DFT results

With r2SCAN+SOC, we obtain for Au2PtMg3 (110) (P4/mmm) (t_film = 9.0 Å) (remark: doubtful) a density of states within about 0.2 eV of the Fermi level of 0.383 states/eV per atom.
Calculations on InCuNi2 (100) (I4/mmm) (t_film = 5.8 Å) with DFT-r2SCAN yield a work function of 4.47 eV.
Calculations on neutral Fe on the Ge site in FeHf6Ge2 (P31m) (supercell of 27 atoms) with DFT-HSE06 yield a density of states within about 0.4 eV of the Fermi level of 0.731 states/eV per atom.
Calculations on a neutral K monovacancy in KCsSb3 (Fmmm) (30-atom supercell, elemental reference states) with DFT-PBEsol yield a defect formation energy of 1.99 eV.
Calculations on CaRbCO3F (11-20) (P-6m2) (t_film = 12.8 Å) with DFT-PBEsol yield a surface energy of 0.42 J/m².
Calculations on AlPd6La2 (10-10) (P-3m1) (t_film = 14.9 Å) with DFT-PBEsol yield a work function of 3.39 eV.
Calculations on neutral Ti on the Sn site in SnNbTi2 (Fm-3m) (supercell of 32 atoms) with DFT-HSE06 yield a density of states within about 0.4 eV of the Fermi level of 0.683 states/eV per atom.
With HSEsol, we obtain for InSbSe2 (11-20) (R-3m) (t_film = 6.2 Å) a calculated band gap of 0.00 eV.
With WC, we obtain for HgZnCd2Se2Te2 (Cm) (remark: doubtful: it includes the strain energy of another functional's geometry) an energy of formation of -0.30 eV per atom.
With vdW-DF3-opt2, we obtain for SnAg3La4 (100) (I4/mmm) (t_film = 13.5 Å) a density of states within about 0.2 eV of the Fermi level of 1.189 states/eV per atom.
With DFT-r2SCAN, we obtain for a Sb-for-Te substitution (site 2 of 4) in SnPb5Te6 (P2/m) (site fraction 1/12) a substitution energy of 1.22 eV.
With DFT-r2SCAN, we obtain for SnSrS3 (R-3) (remark: doubtful) a hole mass (harmonic mean over directions) of 1.373 m_e.